DFT results

Compound & Space group & Case & Theory & Remark & ¹¹⁵In isotropic hyperfine constant [MHz] & b(¹¹⁵In) (A∥ = a + 2b) [MHz] \\
\hline
bixbyite In2O3 & Ia-3 & Os on In's site, charge +2, spin 3/2, on the In site with 6 O at a mean 2.18 Å, about S6 symmetry, nucleus: In with 6 O at 2.11 to 2.24 Å, 3.86 Å from the atom with the most spin, mean of 6 alike & DD-PBE0 on HSE06 geometries & the isotropic part lacks core polarization & 9.31 & 0.79 \\